## 9R-BaGeO3 (R-3m)
MACE-MPA-0 (machine-learned potential) results
formation energy: -2.31 eV/atom